Simulation summary

F-43m InAs with [Ca_In] = 1.1×10²¹ cm⁻³ (6.25% of In sites) (ordered neutral dopants, r2SCAN+rVV10 lattice parameters of the pristine host, spin-orbit coupling neglected) was studied in LAK on r2SCAN geometries (remark: not checked against measurements), where its depth of the Fermi level below the VBM equals 0.215 eV and its conduction band minimum relative to the Fermi level equals 1.018 eV.

Ga at the Zn position next to Ag at the Zn position (Ga_Zn–Ag_Zn) in zincite (ZnO) (charge +1, spin 1/2, about C1 symmetry, nucleus: Zn with 4 O at 1.96 to 1.99 Å, 3.07 Å from the atom with the most spin) was studied in DFT-HSE06, where its ⁶⁷Zn electric quadrupole coupling e²qQ/h equals -6.85 MHz, its asymmetry parameter η equals 0.82, its Voronoi spin population of the atom equals 0.004 electrons, its s-orbital spin population in the atom's PAW sphere equals -0.001 electrons, its site-projected net spin of p character (PAW sphere) equals -0.001 electrons and its integrated d spin density inside the atomic PAW sphere equals 0.005 electrons.

Ir at the Pt position (Ir_Pt) in PtAl2 (Fm-3m, no. 225) was studied in DFT-r2SCAN, where its Ir Bader charge equals -4.53 e, its μ(Ir) equals 0 μ_B, its Ω_rel equals -1.1 Å³ and its closest Ir-Al contact equals 2.52 Å.

Within r2SCAN on HSE06 geometries, Fe on Y's site in cubic Y2O3 (Ia-3) (charge +1, spin 2, on the Y site with 6 O at a mean 2.28 Å, about Ci symmetry, nucleus: Y with 6 O at 2.23 to 2.33 Å, 4.01 Å from the atom with the most spin, mean of 2 alike) (remark: hardly checked against measurements for such a metal; the isotropic part lacks core polarization) is found to have a ⁸⁹Y isotropic hyperfine coupling constant of -0.56 MHz and an axial component b of the ⁸⁹Y hyperfine tensor (where A∥ = a + 2b) of -0.15 MHz.